Si dangling bond back-bonded to three O atoms near the SiO2/Si(110) interface, 4.3 Å into the amorphous SiO2 from interface 2, total charge 0, reaction: Si• + HF → Si-F + H / RPBE (remark: one path at one site in one model; the released atom ends up bonded, not free; may include a change elsewhere in the stack; not checked against measurements) / energy at the top of the minimum-energy path relative to the unreacted neutral dangling bond and isolated HF: 0.64 eV / reaction energy from isolated reactants to isolated products: -0.58 eV
monoclinic HfO2 in P21/c, interstitial O, charge -2, atom: Hf with 8 O at 2.05 to 2.36 Å, 2.1 Å from the defect / HSE06 ΔSCF on r²SCAN geometries (remark: such values missed their lab check, which had only other elements; the frozen core may make Hf's shifts 10 to 20% too large) / E_B(Hf 4f) − E_B(Hf 4f, perfect crystal): -0.67 eV
amorphous In-Ga-Zn oxide (In:Ga:Zn = 2:1:1), defect-free, quenched sample 5 / r²SCAN ΔSCF (remark: such values missed their lab check; a learned potential made the glass) / change in the site-averaged binding-energy spacing ΔE_B(O 1s − In 3d) on going from crystalline In2O3 to the sample: 0.04 eV / change in the site-averaged binding-energy spacing ΔE_B(O 1s − Ga 2p) on going from crystalline β-Ga2O3 to the sample: -0.28 eV / change in the site-averaged binding-energy spacing ΔE_B(O 1s − Zn 2p) on going from crystalline ZnO to the sample: -0.26 eV
atomic Cl adsorbed on amorphous Ta2O5 with 4.7 OH per nm², coverage 0.79 per nm² / ωB97M-V//r²SCAN+rVV10 (remark: not checked against measurements; one small patch, and a learned potential made the glass; the surface is metastable, as it has a lower form) / binding energy to the surface (negative if bound): -0.49 eV / binding energy relative to ½ Cl2 (negative = more stable than ½ Cl2): 0.76 eV
the gas-phase dissociation SbOCl → SbCl + O / CCSD(T)//ωB97X-D3(BJ) (remark: not checked against measurements) / BDE at 0 K: 4.55 eV
4H-CSi, tungsten substitutional on carbon (W_C), 4H phase, hexagonal carbon site, charge state 0, W displaced on relaxation as in a vacancy-interstitial pair / PBEsol (remark: from a small supercell, whose images affect the defect strongly) / W self-force constant along the softest principal axis: 20.3 eV/Å² / on-site IFC of W (intermediate axis): 34.0 eV/Å² / largest eigenvalue of the on-site force-constant matrix of W: 39.0 eV/Å²
cubic InSb in F-43m, 1/2[1-10](111) slip, shuffle plane, 2% in-plane biaxial compression / HSE06 on r²SCAN geometries (remark: not checked against measurements; the cell has little or no gap) / unstable SFE with out-of-plane relaxation only: 748 mJ/m²
C40 TaSi2 in P6222 / r²SCAN + SOC + Boltzmann transport (remark: the same calculation in r2SCAN missed its lab check) / electron-phonon resistivity at 373 K along [100]: 52.2 μΩ cm / ρ_ph along the c axis at 373 K: 28.8 μΩ cm / phonon-limited electrical resistivity at 373 K, averaged over directions: 41.1 μΩ cm
SiHCl3/α-quartz SiO2(0001) (bare, Si–O–Si-terminated), associative (non-dissociative) adsorption at 0.70 nm⁻² / RPBE-D3//r²SCAN+rVV10 (remark: not checked against measurements) / binding energy to the surface (negative if bound): -0.34 eV
N3≡Ga• dangling bond near the SiO2/GaN polar-face interfaces, 0.7 Å into the GaN from interface 1, the Ga face, (0001), of GaN against SiO2, total charge 0, reaction: Ga-H + H2O → Ga-OH + H2 / r²SCAN + transition-state theory with a kT/h prefactor (remark: one path at one site in one model; an end point may not be fully relaxed; more than one step, with one saddle converged; not checked against measurements) / log10 k_f (k_f in s⁻¹, ZPE-corrected) at 125 °C: -20.5 / log10 k_f (k_f in s⁻¹, ZPE-corrected) at 400 °C: -6.6
added oxygen atom in amorphous Ta2N, strongest binding site in one cell, Ta neighbor distances 2.07/2.11/2.12/2.14 Å / r2SCAN (remark: a learned potential made the glass) / vibration frequency of the softest of the three oxygen modes in a static host: 416 1/cm / frequency of the second-lowest of the three oxygen vibrational modes with the host held fixed: 459 1/cm / ν_max of the three O modes (host fixed): 590 1/cm
SiH2F2* → SiHF2* + H* on the Si-terminated tetragonal WSi2(112) surface / rev-vdW-DF2 / Si-H bond length in the transition state (breaking bond): 1.69 Å / ν‡ (magnitude of the imaginary frequency, fixed slab): 78 1/cm / q_Bader(ads) at the TS: -0.34 e / ZPE correction to the forward barrier: -0.04 eV